Computed values

Within DFT (PBEsol), the band of the skeletal bend at CH bonded to two C and Ir (the 4th highest in wavenumber of 4 such; 2 modes per cell) at the reacting site after the step RuCp2 → Ru(C5H5)* + C5H5* on Ir(111) with 0.25 ML of O in fcc hollows, (2×2) (1.0 nm² surface cell) (remark: not checked against measurements; the product may have lower forms) is found to have an out-of-plane IR intensity per cell of 0.0 km/mol.

The band of the In-O stretch of O bonded to In and Mo (one mode per cell) at the reacting site after the step MoO2Cl2 → MoO2Cl* + Cl* on bare InP(110) surface (1.5 nm² surface cell) was studied in DFT (PBEsol) (remark: not checked against measurements; the product may have lower forms), where its out-of-plane IR intensity per cell equals 0.1 km/mol.

Within DFT (PBEsol), the band of the O-H stretch of hydrogen-bonded OH bonded to Hf and In (one mode per cell) at the reacting site before the step O-HfCl3* + H2O → O-HfCl2(OH)* + HCl (earlier: HfCl4 binds at O-H and loses Cl as HCl) on a-InGaZnO4 (6.9 OH/nm²) (1.2 nm² surface cell) (remark: not checked against measurements; one small patch, and a learned potential made the glass; other bonds also changed, which the equation doesn't show; rough, from few k-points) is found to have an in-plane IR intensity per cell (x + y) of 1600 km/mol.

Within DFT (PBEsol), the band of the scissor of NH2 bonded to Si (4 modes per cell) at the reacting site before the step N-H* + HfCl4 → N-HfCl3* + HCl on amorphous Si3N4 with 4.3 NH2 and 4.3 NH per nm² (1.2 nm² cell) (remark: not checked against measurements; one small patch, and a learned potential made the glass) is found to have an out-of-plane IR intensity per cell of 91 km/mol.